Computed values

| Formula | System | Method | Remark | Transition level above valence band of 4H-SiC (+2/+1) [eV] |
|---|---|---|---|---|
| phosphorus replacing a dangling-bond silicon atom back-bonded to three carbon atoms close to the interface of SiO2 with the polar surfaces of 4H-SiC | 0.8 Å into the 4H-SiC from interface 1, the Si face, (0001), of 4H-SiC against SiO2 | HSE06 | one site in one model; one charge is only metastable; this method missed its lab check | -0.06 |